Calculated properties

wurtzite aluminum nitride, B_Al | DD-RSH-CAM | d_min(B–N), q = +1 1.53 Å | B displacement from the ideal lattice site, charge state +1 0.52 Å